| Crystal | Space group | Case | Theory | Result |
|---|---|---|---|---|
| orthorhombic La<sub>4</sub>Se<sub>3</sub>O<sub>4</sub> | Amm2, No. 38 | biaxial ε<sub>∥</sub> = -1.6%, (010) plane | PET-MAD-S 1.6 (machine-learned potential) | energy relative to the unstrained cell 4.733 meV/atom; mean in-plane stress, positive in tension -2.310 GPa |
| 4H-tin disulfide | P6<sub>3</sub>mc, No. 186 | -3.6% strain along the [11-20] axis, no transverse cell relaxation | r2SCAN+D3(BJ) | energy relative to the unstrained cell 14.16 meV/atom; uniaxial stress, positive in tension -5.631 GPa |
| AgCuAl2Te4 | I-4 | +1% biaxial strain in the (100) plane | r2SCAN+rVV10+SOC | energy relative to the unstrained cell 1.101 meV/atom; mean in-plane stress, positive in tension 0.610 GPa |
| full-Heusler Co<sub>2</sub>FeAl | - | under uniaxial strain of -3.6% in the [001] direction | EAM (force field) | energy relative to the unstrained cell 5.300 meV/atom; uniaxial stress, positive in tension -3.818 GPa |